[DFT-LDA] wurtzite MgTe (P63mc), (11-20) surface, 6.8 Å film: ionization potential (IP) = 6.06 eV
[DFT (r2SCAN)] GaAl2InO6 (R3): lattice parameter along the a axis = 5.026 Å, lattice parameter c = 13.41 Å